Simulation summary

DD-PBE0 predicts that an H2O impurity (one molecule, intact or as two OH) in amorphous 1:4:1 In-Ga-Zn oxide (remark: a learned potential made the glass; not checked against measurements, and a related check on crystals missed) has a standard deviation of the dissociation energy into two hydroxyls over sites next to voids of 0.37 eV.